Simulation summary

r2SCAN meta-GGA run on B6C (C2/m) finished: formation energy = -0.04 eV per atom
r2SCAN meta-GGA run on Ba3Sc2F12 (P4/mbm) finished: formation energy = -4.28 eV per atom
r2SCAN meta-GGA run on Be2In2Si2O7 (Pc) finished: formation energy = -2.45 eV per atom
r2SCAN meta-GGA run on PbCuOSe (P4/nmm) finished: formation energy = -0.70 eV per atom
r2SCAN meta-GGA run on Ti2VWC4 (P2/m) finished: formation energy = -0.65 eV per atom
r2SCAN meta-GGA run on Ca4ZrN3 (R-3m) finished: formation energy = -1.16 eV per atom
r2SCAN meta-GGA run on Sc3TaN4 (Pm-3m) finished: formation energy = -1.98 eV per atom
r2SCAN+U run on gurimite (barium orthovanadate) finished: formation energy = -3.08 eV per atom
r2SCAN meta-GGA run on Zn4Ga2As3I5 (Pmm2) finished: formation energy = -0.51 eV per atom
r2SCAN meta-GGA run on AlTiTaO6 (P42nm) finished: formation energy = -3.22 eV per atom
r2SCAN+U run on BaZnMoF7 (P21/c) finished: formation energy = -3.19 eV per atom
r2SCAN+rVV10 run on YB (P6/mmm) finished: formation energy = -0.41 eV per atom
r2SCAN+U run on 2H-copper gallium oxide (P63/mmc) finished: formation energy = -1.60 eV per atom
r2SCAN+rVV10 run on NaPtSeS (C2/m) finished: formation energy = -0.72 eV per atom
r2SCAN+rVV10 run on Ni2TeS3 (P-3m1) finished: formation energy = -0.32 eV per atom
r2SCAN+rVV10 run on Tl2CaSe2 (R-3m) finished: formation energy = -1.17 eV per atom
r2SCAN+rVV10 run on AgInAlOF5 (Imma) finished: formation energy = -2.73 eV per atom
r2SCAN meta-GGA run on AlSi7C8 (F-43m) finished: formation energy = -0.18 eV per atom
r2SCAN meta-GGA run on Ta6AuIn (F4132) finished: formation energy = 0.01 eV per atom
r2SCAN meta-GGA run on HfZrRu2 (Fm-3m) finished: formation energy = -0.79 eV per atom
r2SCAN meta-GGA run on BAsO3 (R3c) finished: formation energy = -1.84 eV per atom
r2SCAN+rVV10 run on Ga4Bi3Sb (I-42m) finished: formation energy = -0.04 eV per atom
r2SCAN+rVV10 run on Ta2Ir2InSb (P-4m2) finished: formation energy = -0.53 eV per atom
DFT (PBEsol) run on Ti3Ir2ZnC (Fd-3m) finished: formation energy = -0.69 eV per atom